Calculated properties

With transition-state theory on ωB97M-V//r²SCAN+rVV10, we obtain for the reaction [C2H3O2]* + Ru(tmm)(CO)3 → [C2H3O2]Ru(tmm)(CO)2* + CO (Ru(tmm)(CO)3 = tricarbonyl(trimethylenemethane)ruthenium) at a full inhibitor layer of acetic acid (bound by AcOH + OH* → C2H3O2* + H2O; 3.4 per nm²) on amorphous SiO2 surface bearing 4.1 OH groups per nm² (1.45 nm² supercell, gas pressure 10 Pa) (remark: not checked against measurements; an unconfirmed saddle; one patch of a glass that a learned potential made; the slab has a lower form; with estimated vibrations) a Arrhenius activation energy of the reaction from the adsorbed state (250 °C) of 1.67 eV, a log10 of the rate constant of the reaction from the adsorbed state in s⁻¹ (250 °C) of -4.2, a log10 of the reverse rate constant in s⁻¹ (250 °C) of 7.0 and a log10 of the reaction probability per collision (250 °C) of -16.5.
With transition-state theory on r²SCAN+rVV10, we obtain for the reaction N-H* + Hf(MeCp)2Me2 → N-Hf(MeCp)2Me* + CH4 (Hf(MeCp)2Me2 = dimethylbis(methylcyclopentadienyl)hafnium) on amorphous Si3N4 with 4.3 NH2 and 4.3 NH per nm² (2.33 nm² cell, gas at 10 Pa) (remark: this method missed its lab check on sticking probabilities; its edge-sharing tetrahedra may be unusually reactive; one patch of a glass that a learned potential made; the slab has a lower form) a Arrhenius activation energy of the reaction from the adsorbed state (250 °C) of 0.95 eV, a log10 of the prefactor of the reaction from the adsorbed state in s⁻¹ (250 °C) of 10.8, a log10 of the rate constant of the reaction from the adsorbed state in s⁻¹ (250 °C) of 1.6, a log10 of the reverse rate constant in s⁻¹ (250 °C) of -11.6 and a log10 of the reaction probability per collision (250 °C) of -8.7.